Simulation summary

Formula & Symmetry & Method & V/N [Å^3/atom] \\
\hline
HfTiGe2O8 & Cm & SevenNet-0+D3(BJ) (machine-learned potential) & 11.8 \\